The point defect Ir_Ga× (site 1 of 2) in FeIr₄ZnGa₂ (P4/mmm, No. 123) (supercell size: 32 atoms) was studied in optPBE-vdW, where its DOS within ~0.4 eV of E_F equals 0.477 states/eV per atom, its spin polarisation in the vicinity of the Fermi level equals -5.37 %, its cell spin magnetic moment equals 15.99 μ_B and its highest spin moment of any atom equals 3.095 μ_B.

The point defect Ti_Zr in ZrTa₃C₄ (Pmmm, No. 47) (1-in-4 replacement) was studied in r²SCAN, where its DOS within ~0.4 eV of E_F equals 0.312 states/eV per atom.

The point defect Ga_In in La₃Ir₈In (R3m, No. 160) (1-in-4 replacement) was studied in r2SCAN+SOC, where its DOS within ~0.4 eV of E_F equals 0.833 states/eV per atom.

The point defect V_Ge× (site 3 of 4) in Sn₇Ge₄Si (P3m1, No. 156) (supercell size: 36 atoms) was studied in LDA, where its DOS within ~0.4 eV of E_F equals 0.224 states/eV per atom.

TiTaC₂ (P4mm, No. 99) was studied in mBEEF, where its DOS within ~0.4 eV of E_F equals 0.271 states/eV per atom.

Within HSE, the point defect Ga_Au in Au₁₂Ge (Im3̄, No. 204) (1-in-24 replacement) is found to have a DOS within ~0.4 eV of E_F of 0.264 states/eV per atom.

Within r²SCAN, As substituting for Al in NiAl2O4 (Fd-3m) (6.25% As) is found to have a DOS within ~0.4 eV of E_F of 0.011 states/eV per atom, a cell spin magnetic moment of 16 μ_B and a highest spin moment of any atom of 1.669 μ_B.

Within mBEEF, Mo substituting for Hf in MgHfBi (I4/mmm) (1 in 10) is found to have a DOS within ~0.4 eV of E_F of 0.425 states/eV per atom.